DFT results

Formula  Symmetry  Method  Result
Ba2CeO6Pb  R-3  r2SCAN meta-GGA  number of electrons in occupied 5p states per Ba atom 5.9; centre of gravity of the occupied Ba 5p states with respect to the top of the valence band -10.73 eV; number of electrons in occupied 6s states per Pb atom 1.0; centre of gravity of the occupied Pb 6s states with respect to the top of the valence band -6.41 eV; number of electrons in occupied 6p states per Pb atom 0.9; centre of gravity of the occupied Pb 6p states with respect to the top of the valence band -2.97 eV
Rh4Sb3Sr2  Cmce  r2SCAN meta-GGA  hyperbolic spectral bandwidth Δ(ħω) 0.00 eV; average interband contribution to Im(ε) in the 800–2500 nm range 36
GaHfNb  P4/nmm  r2SCAN meta-GGA  mean atoms-in-molecules (AIM) charge on Hf 1.33 e; mean atoms-in-molecules (AIM) charge on Nb 0.25 e; mean atoms-in-molecules (AIM) charge on Ga -1.58 e
Ce2HfN5V  Cmc21  r2SCAN meta-GGA  net magnetic moment μ 0.20 Bohr magnetons per atom